First-principles data

Compound & Symmetry & System & Theory & Remark & E_surf [J m⁻²] \\
\hline
YScTe3 & P21/m & (010) surface, 4.2 Å film & r2SCAN meta-GGA & - & 0.4 \\
ZrPtGe (zirconium platinum germanide) & Pnma & (010) facet, film thickness 5.9 Å & r2SCAN meta-GGA & - & 2.1 \\
Sc4Ru3Ga intermetallic & R-3m & (10-10) facet, film thickness 3.9 Å & SevenNet-l3i5 (machine-learned potential) & - & 1.5 \\
Y2Cu2Ga intermetallic & C2/c & (010) facet, film thickness 10.8 Å & DFT (PBEsol) & - & 1.4 \\
vanadium(III) oxyfluoride(001) slab & P41212 & film thickness 12.1 Å & HSE06 hybrid DFT & - & 1.5 \\
NiNbO4 (nickel niobium oxide) & I41md & (110) facet, film thickness 9.3 Å & HISS & doubtful: it includes the strain energy of another functional's geometry & 0.9 \\
SrZnGa & Imm2 & (100) surface, 9.2 Å film & optB88-vdW & doubtful: it includes the strain energy of another functional's geometry & 0.9 \\
Sc3Zr intermetallic & P4/mmm & (110) facet, film thickness 4.5 Å & vdW-DF2 & doubtful: it includes the strain energy of another functional's geometry & 1.0 \\
InAlSe2 (indium aluminum selenide) & Cc & (010) facet, film thickness 8.7 Å & HISS & doubtful: it includes the strain energy of another functional's geometry & 0.1 \\
BaGa2Si2 (barium gallium silicide) & Cmcm & (110) facet, film thickness 11.9 Å & r2SCAN+SOC & doubtful: it includes the strain energy of another functional's geometry & 0.9 \\
ZnMoN2 (zinc molybdenum nitride) & P63mc & (11-20) facet, film thickness 5.8 Å & r2SCAN meta-GGA & - & 2.6 \\
YPdAuIn intermetallic & F-43m & (110) facet, film thickness 7.2 Å & SevenNet-0 (machine-learned potential) & - & 0.7 \\
InMnF3 (indium manganese fluoride) & Ama2 & (100) facet, film thickness 4.1 Å & DFT (PBEsol) & not the ground state & 0.2 \\
VCr2 intermetallic & I4/mmm & (001) facet, film thickness 12.9 Å & r2SCAN meta-GGA & doubtful & 2.4 \\
Ni6SiS2(100) slab & I4mm & film thickness 5.2 Å & HISS & doubtful: it includes the strain energy of another functional's geometry & 1.3 \\
WPt3Ni intermetallic & C2/c & (110) facet, film thickness 8.4 Å & SevenNet-0 (machine-learned potential) & - & 1.9 \\